Computed values

| compound | space group | case | theory | remark | result |
|---|---|---|---|---|---|
| GaPdY$_2$ | Fm$\bar{3}$m | neutral V$_{Pd}$ center, 32-atom host supercell | GGA-PBEsol | - | DOS near E$_F$ (about ±0.4 eV) 0.706 states/eV per atom |
| Sc5Ir4Pd | P4/mmm | (110) surface, 6.7 Å film | HSE | - | DOS near E$_F$ (about ±0.2 eV) 0.381 states/eV per atom |
| NbO$_8$Ti$_2$V | Immm | - | r²SCAN+D3(BJ) | - | largest atomic spin magnetic moment 1.548 Bohr magnetons |
| YFBr2 | - | neutral Y vacancy in a sheet, 36-atom cell | r²SCAN+rVV10 | - | E$_{vac}$ − E$_{VBM}$ 6.93 eV |
| H$_2$HfTe | R3m | (11$\bar{2}$0)-oriented surface, 10.6 Å thin film | GGA-PBEsol | - | specific surface energy 0.79 J m-2 |
| V4Ni2P3 | Amm2 | - | GGA-PBEsol | - | mean atomic volume 11.6 Å3/atom |
| Ag$_2$Sn | P$\bar{6}$2m | neutral V$_{Ag}$ center (13-fold site), supercell of 27 atoms, under tin-rich conditions | r²SCAN | - | E$_{form}$ 0.13 eV |
| Al$_3$CoTa$_2$ | P6$_3$/mmc | - | PBEsol+SOC | - | DOS near E$_F$ (about ±0.4 eV) 0.679 states/eV per atom |
| O$_5$Ti$_4$ | I4/m | - | GFN1-xTB (tight binding) | - | DOS near E$_F$ (about ±0.4 eV) 2.185 states/eV per atom |
| BiMg$_5$Rh$_6$ | Cmmm | (010)-oriented surface, 13.2 Å thin film | r²SCAN | - | DOS near E$_F$ (about ±0.2 eV) 0.419 states/eV per atom |
| TlInF3 | C2/m | (110) surface, 12.5 Å film | r²SCAN+SOC | doubtful: it includes the strain energy of another functional's geometry | specific surface energy 0.25 J m-2 |
| SeS | P212121 | P substituting for S (site 2 of 2), 1 in 16 | vdW-DF-C09 | doubtful: it includes the strain energy of another functional's geometry | substitution energy E$_{sub}$ 0.84 eV |